Computed values

We ran HISS on substitutional La on an Si site near the amorphous La2O3/amorphous SiO2 interface (2.7 Å from interface 1 in a-SiO2, coordinated by 4 O) (remark: one site in one model; shallow levels aren't counted; includes a wider rearrangement of the stack) and found that its stable charge across the gap of amorphous La2O3 is -1 e.